HSE06 hybrid DFT gives substitutional Cl on the Se site (ClSe) (site 2 of 2) in a sheet of Mo4S5Se2Te (1/8 substitution) a substitution energy E_sub of 1.03 eV.
PET-MAD-S 1.6 (machine-learned potential) predicts that substitutional F on the N site (FN) in orthorhombic Zr4RuN2 (space group No. 63) (1/8 substitution) has a substitution energy E_sub of -0.18 eV.
HSE06 hybrid DFT predicts that substitutional C on the B site (CB) (3-fold site) in tetragonal YNiB4 (space group No. 139) (1/16 substitution) (remark: doubtful: it includes the strain energy of another functional's geometry) has a substitution energy E_sub of 0.94 eV.
DFT (PBEsol) predicts that substitutional W on the vanadium site (W_V) in hexagonal TaNb2VN4 (space group No. 187) (1/4 substitution) has a substitution energy E_sub of 1.15 eV.
r2SCAN meta-GGA predicts that substitutional S on the O site (SO) (next to 2 Si) in hexagonal Bi2Si3O9 (space group No. 176) (1/18 substitution) has a substitution energy E_sub of 4.15 eV.
r2SCAN+D3(BJ)-ATM predicts that substitutional Pd on the Nb site (PdNb) in trigonal Mg3Nb6O11 (space group No. 164) (1/12 substitution) has a substitution energy E_sub of 3.89 eV.
HSE06 hybrid DFT predicts that substitutional Cu on the Ge site (CuGe) (5-fold site) in post-titanite CaGe2O5 (1/8 substitution) has a substitution energy E_sub of 5.52 eV.
PET-OMat-S (machine-learned potential) gives substitutional Ti on the In site (TiIn) in rhombohedral HgInAsSe (space group No. 160) (1/7 substitution) a substitution energy E_sub of -0.24 eV.
MACE-MPA-0 (machine-learned potential) gives substitutional Na on the Si site (NaSi) in tetragonal tribarium silicate (space group No. 140) (1/4 substitution) a substitution energy E_sub of 10.38 eV.
DFT-LDA gives substitutional Re on the Y site (ReY) in tetragonal Y2BiO2 (space group No. 139) (1/10 substitution) (remark: doubtful: it includes the strain energy of another functional's geometry) a substitution energy E_sub of 8.58 eV.
r2SCAN meta-GGA predicts that substitutional Li on the Ge site (LiGe) (site 1 of 3) in monoclinic Sn2Ge3S2Se3 (space group No. 8) (1/9 substitution) (remark: doubtful: it relaxed to a cell whose proportions differ from the given one's by over 8%) has a substitution energy E_sub of -2.17 eV.
DFT (PBEsol) predicts that substitutional Lu on the Y site (LuY) in tetragonal YZnGa2 (space group No. 123) (1/8 substitution) has a substitution energy E_sub of 0.13 eV.
r2SCAN meta-GGA predicts that substitutional Au on the Cd site (AuCd) in monoclinic Cs4CdZnPb2 (space group No. 12) (1/4 substitution) has a substitution energy E_sub of 0.01 eV.
DFT (PBEsol) predicts that substitutional Se on the I site (SeI) in triclinic NaH4O2I (space group No. 2) (1/6 substitution) has a substitution energy E_sub of 2.41 eV.
PET-MAD-S 1.6 (machine-learned potential) predicts that substitutional Cd on the Pt site (CdPt) in L12 PtCu3 (1/8 substitution) has a substitution energy E_sub of 1.10 eV.
DFT (PBEsol) gives substitutional Li on the Ni site (LiNi) in tetragonal ZrNi2Si2 (space group No. 139) (1/10 substitution) a substitution energy E_sub of 0.97 eV.
DFT (PBEsol) gives Ca substituting for Mg in Mg2AuIn (space group P4/mmm) (1 in 16) a substitution energy E_sub of -0.45 eV.
DFT (PBEsol) gives substitutional Ga on the Pt site (GaPt) in tetragonal cesium tetrachloroplatinate(II) (space group No. 123) (1/4 substitution) a substitution energy E_sub of -0.34 eV.
r2SCAN meta-GGA predicts that substitutional Sn on the P site (SnP) (8-fold site) in alpha-tungsten diphosphide (1/24 substitution) has a substitution energy E_sub of 1.76 eV.
HSE06 hybrid DFT gives Sn substituting for In (site 3 of 3) in Sc4In3N7 (space group Imm2) (1 in 6) (remark: doubtful: it includes the strain energy of another functional's geometry) a substitution energy E_sub of 1.14 eV.
HSE06 hybrid DFT predicts that B substituting for Al (site 3 of 5) in InGa2Al5P8 (space group Pm) (1 in 10) (remark: doubtful: it includes the strain energy of another functional's geometry) has a substitution energy E_sub of 1.98 eV.
DFT (PBEsol) gives substitutional Ce on the La site (CeLa) in tetragonal LaPdGa5 (space group No. 123) (1/4 substitution) a substitution energy E_sub of -0.07 eV.
DFT-LDA gives substitutional In on the Sn site (InSn) in orthorhombic Pd2Sn (1/8 substitution) (remark: doubtful: it includes the strain energy of another functional's geometry) a substitution energy E_sub of 0.03 eV.
PET-OMAD-S (machine-learned potential) predicts that substitutional Li on the Zn site (LiZn) in orthorhombic CsMg2Zn2As3 (space group No. 47) (1/8 substitution) has a substitution energy E_sub of -0.38 eV.
r2SCAN meta-GGA gives substitutional Zn on the In site (ZnIn) (next to 2 As and 2 Sb) in monoclinic In3GaAs3Sb (space group No. 6) (1/12 substitution) a substitution energy E_sub of 0.37 eV.
r2SCAN meta-GGA predicts that substitutional Cl on the Se site (ClSe) (4-fold site) in monoclinic PbCd3Se2Te2 (space group No. 8) (1/8 substitution) has a substitution energy E_sub of 0.23 eV.
DFT (PBEsol) predicts that W substituting for Cr in CrRu3 (space group P-6m2) (1 in 9) has a substitution energy E_sub of -0.04 eV.
r2SCAN meta-GGA predicts that substitutional Ni on the Mn site (NiMn) (3-fold site) in hexagonal Mn3ZnC2 (space group No. 194) (1/24 substitution) has a substitution energy E_sub of 0.74 eV.
OFR2 predicts that substitutional W on the Mo site (WMo) (14-fold site) in tetragonal Mo3Cr (space group No. 123) (1/24 substitution) (remark: doubtful: it includes the strain energy of another functional's geometry) has a substitution energy E_sub of -0.03 eV.
r2SCAN+SOC predicts that substitutional Ru on the Pd site (RuPd) in Cu3Au-type PdCu3 (1/8 substitution) (remark: doubtful: it includes the strain energy of another functional's geometry) has a substitution energy E_sub of 1.76 eV.
r2SCAN+SOC gives substitutional Sn on the Al site (SnAl) (site 1 of 5) in monoclinic In2Al5As6Sb (space group No. 8) (1/10 substitution) (remark: doubtful: it includes the strain energy of another functional's geometry) a substitution energy E_sub of 1.80 eV.
AM05 predicts that substitutional W on the Cu site (WCu) in 2H-YCuO2 (1/8 substitution) (remark: doubtful: it includes the strain energy of another functional's geometry) has a substitution energy E_sub of 3.92 eV.